First-principles data

CuZn2GaTe4 (I-42m), -0.8% biaxial strain in the (100) plane by HSE → calculated smallest direct gap 1.702 eV, energy relative to the unstrained cell 0.787 meV/atom, mean in-plane stress, positive in tension -0.566 GPa